Computed values

According to r2SCAN, TlLuO2 (R-3m) has a m$_{e}$* of 0.56 mₑ. According to RPBE, InGa$_{2}$P$_{2}$As (P3m1) has a m$_{e}$* of 0.07 mₑ.